Compound  Case  Method  Remark  Onset of the O K-edge absorption (where the cross-section reaches 0.25 Mb) [eV]  Centroid of the O K-edge absorption (over 528 to 548 eV) [eV]  Peak energy of the O K-edge absorption (1st of 2 peaks) [eV]  Peak energy of the O K-edge absorption (2nd of 2 peaks) [eV]
InGaZnO4 in the amorphous phase  O atom (neighbours Ga at 1.86 Å (which has 5 O), In at 2.02 Å (6 O), In at 2.11 Å (6 O)), defect-free, quenched sample 6, 1 eV broadening, energy scale calibrated to ZnO's measured peak  LAK with a full core hole on r2SCAN geometries  such values missed their lab check; a learned potential made the glass  531.65  538.65  537.1  545.9